Calculated properties

Compound & Symmetry & System & Functional & Remark & Result \\
\hline
am-HfO2 with a surface OH concentration of 6.7 per nm² & - & N atom (bonded to H and 2 C, and to Hf of the surface) of intact adsorbed HNEt2, coverage = 0.84/nm2 & PBEsol ΔSCF on r2SCAN+rVV10 geometries & its lab check passed, but had no case like this; one small patch, and a learned potential made the glass & N 1s binding energy (referenced to the vacuum level of the adsorbate-free surface, calibrated to one measured line) 404.33 eV \\
near-interface Sn_Ga plus F in an a-Al2O3/a-InGaZnO4 stack & - & distance from interface 1 into the amorphous InGaZnO4: 0.6 Å & HSE06 & one site in one model; the passivant doesn't stay bonded at the defect; its depth differs with its charge; not checked against measurements & binding energy E_b referenced to an isolated F atom, positive for a bound state, for the Fermi level at the middle of the amorphous InGaZnO4 band gap 2.88 eV; F binding energy with E_F at the conduction band edge of a-InGaZnO4 (free-atom reference, positive = bound) 4.19 eV \\
wurtzite GaN & P63mc & interstitial F next to interstitial H, net spin 1 μB at charge +1 and 0 μB at charge 0, in a metastable form at charge 0 & DD-r2SCAN & the same atoms are lower as another defect & transition level ε(1+/0) measured from the VBM 0.59 eV; transition level ε(1+/0) measured down from the CBM 3.10 eV \\
Co replacing Al at the coincident-site interface formed by Al-terminated θ-CuAl2(001) and O-terminated α-quartz SiO2(0001) & - & solute on the most compressed Al site, one per 1.08 nm², 3:5 cell match, 15° rotation, SiO2 strain 3.5% and -0.4% & r2SCAN & not checked against measurements; an idealized interface, with no sites tried inside the SiO2; the partner has distorted; may depend strongly on the coverage & segregation energy from substitutional solution in the CuAl2 bulk (negative when the solute is bound) -0.82 eV \\
wurtzite aluminum nitride & - & vacant nitrogen site next to a silicon atom occupying an aluminum lattice site (Va_N–Si_Al), charge -3, spin 1/2, about Cs symmetry, nucleus: Al with 4 N at 1.83 to 2.03 Å, 2.77 Å from the atom with the most spin & PBEsol on HSE06 geometries & the sign means little, as η is near 1 & e²qQ/h of ²⁷Al 8.65 MHz \\
alpha-alumina & #167 & gold atom occupying an aluminum lattice site (Au_Al), net magnetization 0 μB (q = +2), 1 μB (q = +1) & HSE06 + one-dimensional multiphonon theory & such values missed their lab check badly, and real capture can be far faster & direct multiphonon hole capture cross-section at room temperature, charge state +1 2.4e-21 cm²; direct multiphonon hole capture cross-section at 150 K, charge state +1 2.9e-22 cm²; direct multiphonon hole capture cross-section at 450 K, charge state +1 7e-21 cm²; direct multiphonon hole capture coefficient at room temperature for the defect in charge state +1 1.9e-14 cm³/s; apparent activation energy E_σ for hole capture at charge +1, from the cross-section near 300 K 0.07 eV \\
amorphous In-Ga oxide (In:Ga = 1:1) & - & O atom (bonded to 2 In and 1 Ga; 3.82 Å from the defect) at an O vacancy holding two H (charge +2; as one H on metal and a hydroxyl; the missing O was bonded to 2 In and 2 Ga; nearest metals Ga at 2.0 Å, In at 2.3 Å, Ga at 2.3 Å, In at 3.0 Å and In at 3.3 Å) & HSE06 on r2SCAN geometries & such values missed their lab check; a learned potential made the glass & ¹⁷O quadrupole coupling C_Q (eQV_zz/h) 6.23 MHz \\
Cu (copper) & #225 & substitutional Mn-Ti pair (both on Cu sites), 108-site cell, d_pair = 4.40 Å, site-to-site distance 4.37 Å, 2 host neighbors in common & r2SCAN & this method missed its lab check on indium's pairs in Cu and Ag & binding energy E_b (positive values indicate an attractive interaction) 0.025 eV \\
a shorted capacitor of polar (Pca21) ZrO2 (001) between Mo(110) electrodes & - & 8 cation planes thick, bcc Mo strained to fit the film, abrupt single-domain model, polarization counted from cubic fluorite, with 1/2 O removed for each outermost cation at its top interface, at the top electrode & TASK on r2SCAN+rVV10 geometries & the same calculation in r2SCAN+rVV10 missed its lab check; includes any change in the interface's bonding & ΔΦ_B for electrons (P away from electrode − P toward electrode) 0.35 eV \\
amorphous In-Zn mixed oxide with a molar In-to-Zn ratio of 2:1 & - & 11 O atoms (those within 4 Å of the defect) at an O vacancy (charge 0; the missing O was bonded to 3 In and 1 Zn; nearest metals In at 1.6 Å, In at 2.1 Å, In at 2.4 Å, Zn at 2.7 Å and In at 3.7 Å) & r2SCAN & not checked against measurements; a learned potential made the glass; it may ionize in a larger cell & mean O 1s ΔBE (initial state, same atoms, defective minus defect-free) 0.05 eV \\
HfZrO4 (HZO) & #7 & hydrogen interstitial defect next to a carbon atom occupying an oxygen lattice site (H_i–C_O), O site, CN = 1 Hf + 2 Zr, ⟨d⟩ = 2.11 Å, M = 0 μB (q = +1) and 1 μB (q = 0) & DD-r2SCAN & a lower electronic state was found; one charge is never the lowest (negative U); one vibration describes it poorly; from an extrapolated curve; such barriers missed their lab check, and real ones can be far lower & classical electron capture barrier at charge +1 from the configuration coordinate diagram 0.02 eV; Marcus-theory energy barrier to electron capture, initial charge +1 0.00 eV \\
polar orthorhombic (Pca21) ZrO2 with Y on 12.5% of the cation sites and compensating vacancies on 3.12% of the O sites & - & clamped to the polar phase's (111) plane at 0% biaxial strain, in its own lowest orientation, one quasi-random Zr28Y4O62 cell & HSE06 on r2SCAN+rVV10 geometries & not checked against measurements; a more distorted form of the stress-free polar phase is lower & top of the occupied states relative to that of the polar orthorhombic Pca2_1 film, anion-aligned 0.00 eV; lowest unoccupied level relative to that of the polar Pca21 film, aligned at the anions 0.00 eV \\
cleavage of the Si–C bond in SiF3-CH2CH2SiH3 (model cluster for SiC or SiCO) by aqueous F⁻ & - & 3 additional explicit H₂O, etchant at 1 mol L⁻¹, associative reaction path & r2SCAN-D4/SMD//B3LYP-D4 & this method missed its lab check & Gibbs free energy of association of the separated reactants into the reactant complex at 25 °C 26.4 kJ/mol; Gibbs energy of the first transition state relative to the separated reactants (Si-F forms and Si-O forms, 25 °C) 86.0 kJ/mol; relative Gibbs energy of the intermediate adduct (25 °C, separated reactants taken as zero) 15.5 kJ/mol; G_rel(TS2) at 25 °C (Si–C bond rupture and H transfer, separated reactants = 0) 103.5 kJ/mol; Gibbs free energy change from the separated reactants to the product complex at 25 °C -113.4 kJ/mol \\
reaction Ru(CH2CHCH2)2(cod)* → Ru(CH2CHCH2)(CH2CCH2)(cod)* + H* on Ru(0001) precovered with 7.5 O per nm² & - & 1.59 nm² cell, cod: 1,5-cyclooctadiene & optB88-vdW//rev-vdW-DF2 & the same calculation in rev-vdW-DF2 missed its lab check on clean surfaces' barriers & E_TS − E_IS, with the adsorbed reactant as initial state 1.12 eV \\
the reaction Ni(tmeda)* → Ni(CH3N(CH3)CH2CHN(CH3)CH3)* + H* on Al-terminated NiAl(100) & - & tmeda: tetramethylethylenediamine & r2SCAN+rVV10//rev-vdW-DF2 & this method puts whole depositions too far uphill & ΔE of reaction with adsorbates at infinite separation -0.51 eV \\
Rh(111)-supported Pd4 cluster & - & non-reacted adsorption configuration & PBEsol & the same calculation in r2SCAN+rVV10 missed its lab check; a larger cell may hold a lower, longer shape & energy of the heaped or upright form relative to the flat-lying form 1.33 eV \\